Calculated properties

compound, case, theory, remark, base-10 logarithm of the first-order rate constant in s⁻¹ for reaction of the adsorbed reactant at 25 °C, base-10 logarithm of the first-order rate constant in s⁻¹ for reaction of the adsorbed reactant at 250 °C, base-10 logarithm of the first-order rate constant in s⁻¹ for reaction of the adsorbed reactant at 600 °C
α-quartz SiO₂(101̄0) at 7.6 vicinal silanol groups/nm², "etch step (*O)3Si(OH) + HF(g) + H2O(g) → (*O)3SiF + H2O(g) + H2O(g) (HF replacing OH, with H2O as the proton's relay), 1.31 nm² cell", transition-state theory on HSE06-D3(BJ)//r2SCAN+rVV10, r2SCAN+rVV10 missed its lab check on barriers; the products lie above the transition state; the saddle may be that of another motion, -9.6, 0.2, 5.6
amorphous Si₃N₄ surface terminated with 4.3 NH₂ and 4.3 NH per nm², "etch step (*N)2(*NH)SiF + HF(g) + HF(g) → (*N)2SiF2 + *NH2 + HF(g) (HF breaking the Si-N back bond (to *NH), with a second HF as the proton's relay), at the Si that starts bonded to F at 1.61, N at 1.70, N at 1.78 and N at 1.82 Å, whose 1.70 Å bond breaks, 1.16 nm² cell", transition-state theory on r2SCAN+rVV10, "this method missed its lab check on barriers; a higher saddle may lie on the way; a proton is already shared or passed in the adsorbed state; its edge-sharing tetrahedra may be unusually reactive; one patch of a glass that a learned potential made; one site of one small amorphous model; the path runs on past a lower adduct; the products lie above the transition state; the saddle covers only a later part of the step; the surface is metastable, as it has a lower form", -27.6, -10.1, -0.6